HSE06 on r²SCAN geometries gives substitutional P on the Ga site at the As-core 90° Shockley partial in AsGa (F-43m, cubic) (Burgers vector 1/6⟨112⟩, line along ⟨110⟩, glide plane (111), core structure: glide set, with the double-period reconstruction, one defect per 16.0 Å of line) (remark: the same calculation in r2SCAN missed its lab check in Si; the core shifts or is rebuilt, so it depends on the defects' spacing; includes the potential of a charged line, which depends on the cell) a defect–dislocation interaction energy, attraction counted as positive, Fermi energy 0.25 eV above the valence band edge of 0.22 eV and a defect–dislocation interaction energy, attraction counted as positive, Fermi energy 1.11 eV above the valence band edge of 2.19 eV.
CCSD(T)//ωB97X-D3(BJ) predicts that the gas-phase dissociation CF2CFCF2 → CF2=C=CF2 + F (parent molecule: pentafluoroallyl radical) (remark: not checked against measurements) has a bond strength (BDE, 0 K) of 2.62 eV.
B2GP-PLYP-D3(BJ)//ωB97X-D3(BJ) predicts that the formation of the CClI⁺/H⁻ ion pair in electron collisions with free CHClI molecules (remark: not checked against measurements) has a thermodynamic energy threshold E_thr at 0 K of 11.71 eV.
r²SCAN gives wurtzite GaN with Sc on 8.33% of the cation sites (stress-free, one quasi-random Ga44Sc4N48 cell, uniform polarization reversal through the layered hexagonal structure) (remark: the same calculation in r2SCAN+rVV10 missed its lab check; real films switch at far lower fields) an intrinsic coercive field from the maximum slope of the switching path, forward of 35.5 MV/cm and an intrinsic switching field from the maximum slope of the energy path, backward of 35.6 MV/cm.
r²SCAN-D4//PBE0-D3(BJ) predicts that the gas-phase reaction SiCl2(CH3)2 → SiCl(CH2)(CH3) + HCl (remark: not checked against measurements) has a reaction enthalpy ΔrH at T = 298 K of 332.4 kJ mol⁻¹.
r²SCAN predicts that a Ni substitutional in cubic diamond (C) (in its lowest form at each charge) has a lowest principal value of the elastic dipole tensor for q = +1, EF = E_VBM (positive = expansive) of 17.3 eV, a second-largest principal value of the elastic dipole tensor Pij at q = +1 with the Fermi level at the valence band edge (positive sign for expansion) of 17.5 eV and a largest elastic dipole eigenvalue at charge +1, Fermi energy at the valence-band maximum (positive if the lattice expands) of 31.7 eV.
r²SCAN gives Ag on Si's site in diamond cubic Si (Fd-3m) (in its lowest form at each charge) (remark: the spin is unsure) an isotropic elastic dipole in charge state 0 (positive for lattice expansion) of 3.0 eV.
r²SCAN+rVV10 gives atomic O adsorbed on β-Si3N4(0001) with 6.0 Cl and 6.0 NH per nm² (coverage 0.67 per nm²) (remark: at best metastable, as a reacted form is lower in r2SCAN+rVV10; a bond of the surface opens) a deformation energy of the substrate of 3.21 eV, an E_int between the deformed adsorbate and surface of -5.43 eV, a ΔEc,nl on adsorption (nonlocal dispersion term) of -0.12 eV, a ΔE_ZPE on adsorption of 0.11 eV and a highest harmonic wavenumber of the adsorbate of 1088 cm⁻¹.